rev-vdW-DF2//r2SCAN+rVV10 predicts that the etch step COF2(g) → COF (on 1 N and 1 Si) + F (on 1 Si) (COF2 breaking its C-F bond) on β-Si3N4(0001) surface without terminating groups (1.50 nm² surface cell) (remark: not checked against measurements; the surface is metastable, as it has a lower form) has a reaction energy (from the separated reactants to the product) of -5.76 eV.